Computed values

- Cu2Ga2LaY (P-3m1), constrained to the LaYCu2Si2 lattice: optB86b-vdW density of states N(E) averaged over approximately EF ± 0.2 eV 0.886 states/eV per atom
- Ti4Pt (R-3m), on the lattice of V4Pt: PBEsol density of states N(E) averaged over approximately EF ± 0.2 eV 1.168 states/eV per atom